First-principles data

Q: What does HSE12s give for BeTe in F-43m (+1.2% biaxial strain in the (110) plane)?
A: The theoretical smallest direct gap is 4.316 eV.
When unstrained BeTe (F-43m) is measured, the smallest direct gap is 4.1 eV (298 K).

Task: estimate the HSE06 result for MgSnF6 in R-3.
Answer: theoretical smallest direct gap 7.695 eV